Calculated properties

Formula & Symmetry & Functional & Result \\
\hline
Rb$_{4}$Y$_{3}$NpS$_{8}$ & R$\bar{3}$m & r²SCAN+rVV10 & electrons per atom (filled shells, Rb 4p) 6.0; band centre from the valence band top (filled shells, Rb 4p) -11.77 eV; electrons per atom (filled shells, Y 4d) 1.7; electrons per atom (filled shells, Np 6d) 1.9; electrons per atom (filled shells, Np 5f) 4.2; band centre from the valence band top (filled shells, Np 5f) -0.44 eV \\
Zr$_{5}$SnSb$_{2}$ & I4/mcm & DFT (r2SCAN) & electrons per atom (filled shells, Zr 4d) 3.2; band centre from the Fermi level (filled shells, Zr 4d) -1.82 eV; electrons per atom (filled shells, Sn 5s) 1.3; band centre from the Fermi level (filled shells, Sn 5s) -8.44 eV; electrons per atom (filled shells, Sn 5p) 2.9; band centre from the Fermi level (filled shells, Sn 5p) -3.37 eV \\
YMgZr$_{2}$Ir$_{4}$ & R$\bar{3}$m & DFT (r2SCAN) & electrons per atom (filled shells, Y 4d) 2.3; band centre from the Fermi level (filled shells, Y 4d) -3.53 eV; electrons per atom (filled shells, Zr 4d) 3.0; band centre from the Fermi level (filled shells, Zr 4d) -3.47 eV; electrons per atom (filled shells, Ir 5d) 8.1; band centre from the Fermi level (filled shells, Ir 5d) -3.21 eV \\
La$_{3}$Pt$_{4}$Zn$_{4}$ & Immm & DFT (r2SCAN) & electrons per atom (filled shells, La 5d) 2.3; band centre from the Fermi level (filled shells, La 5d) -2.97 eV; electrons per atom (filled shells, La 4f) 0.2; band centre from the Fermi level (filled shells, La 4f) -2.25 eV; electrons per atom (filled shells, Pt 5d) 9.1; band centre from the Fermi level (filled shells, Pt 5d) -3.34 eV \\
Ta$_{2}$Ir$_{2}$Au & P4/mbm & DFT (r2SCAN) & electrons per atom (filled shells, Ta 5d) 3.9; band centre from the Fermi level (filled shells, Ta 5d) -3.32 eV; electrons per atom (filled shells, Ir 5d) 7.9; band centre from the Fermi level (filled shells, Ir 5d) -3.77 eV; electrons per atom (filled shells, Au 5d) 9.6; band centre from the Fermi level (filled shells, Au 5d) -4.66 eV \\
Ta$_{4}$Nb$_{4}$Rh & I4/mmm & DFT (r2SCAN) & electrons per atom (filled shells, Ta 5d) 3.9; band centre from the Fermi level (filled shells, Ta 5d) -2.06 eV; electrons per atom (filled shells, Nb 4d) 4.3; band centre from the Fermi level (filled shells, Nb 4d) -1.72 eV; electrons per atom (filled shells, Rh 4d) 8.2; band centre from the Fermi level (filled shells, Rh 4d) -3.35 eV \\
Ag$_{2}$Au$_{3}$Sb & Cmmm & DFT (r2SCAN) & electrons per atom (filled shells, Sb 5p) 3.6; band centre from the Fermi level (filled shells, Sb 5p) -3.94 eV \\
C$_{10}$H$_{6}$Br$_{4}$Cl$_{2}$HgN$_{2}$ & P$\bar{4}$b2 & r²SCAN+rVV10 & electrons per atom (filled shells, H 1s) 0.7; band centre from the valence band top (filled shells, H 1s) -6.05 eV; electrons per atom (filled shells, Br 4p) 5.0; band centre from the valence band top (filled shells, Br 4p) -2.21 eV; electrons per atom (filled shells, Cl 3p) 5.7; band centre from the valence band top (filled shells, Cl 3p) -1.28 eV \\
ThIrGa & P$\bar{6}$2m & DFT (r2SCAN) & electrons per atom (filled shells, Ga 4s) 1.1; band centre from the Fermi level (filled shells, Ga 4s) -6.50 eV; electrons per atom (filled shells, Ga 4p) 2.0; band centre from the Fermi level (filled shells, Ga 4p) -2.84 eV \\
Y8Ge3PSe3 & R-3m & r²SCAN+rVV10 & electrons per atom (filled shells, Y 4d) 2.0; band centre from the Fermi level (filled shells, Y 4d) -2.66 eV; electrons per atom (filled shells, Ge 4s) 1.3; band centre from the Fermi level (filled shells, Ge 4s) -8.15 eV; electrons per atom (filled shells, Ge 4p) 3.3; band centre from the Fermi level (filled shells, Ge 4p) -1.69 eV \\
Hf2Ru3Ir3 & Pmmm & DFT (r2SCAN) & electrons per atom (filled shells, Hf 5d) 3.0; band centre from the Fermi level (filled shells, Hf 5d) -3.00 eV; electrons per atom (filled shells, Ru 4d) 7.3; band centre from the Fermi level (filled shells, Ru 4d) -2.39 eV; electrons per atom (filled shells, Ir 5d) 7.9; band centre from the Fermi level (filled shells, Ir 5d) -3.07 eV \\
B2 Rh5 Zn1 & Immm & DFT (r2SCAN) & electrons per atom (filled shells, Rh 4d) 8.2; band centre from the Fermi level (filled shells, Rh 4d) -3.00 eV; electrons per atom (filled shells, Zn 3d) 10; band centre from the Fermi level (filled shells, Zn 3d) -6.98 eV; electrons per atom (filled shells, B 2p) 2.3; band centre from the Fermi level (filled shells, B 2p) -4.75 eV \\